Li$_3$Sc$_2$AlAs$_3$I$_3$ (space group P31m, trigonal) by DFT (PBE) → volume 25.1 A^3/atom
NiSbSe (space group P2$_1$3, cubic) by WC → calculated band gap 0.00 eV
MgZn$_5$O$_6$ (space group P3m1, trigonal), Cl dopant on an O site (Cl$_{\mathrm{O}}$) (site 1 of 6), 1 in 24 by PBEsol+D3(BJ) (remark: doubtful: it includes the strain energy of another functional's geometry) → substitutional energy 3.15 eV
HfTiN$_2$ (space group P4/mmm, tetragonal) by DFT (PBEsol) → N(E) within ~0.4 eV of E$_F$ 0.397 states/eV per atom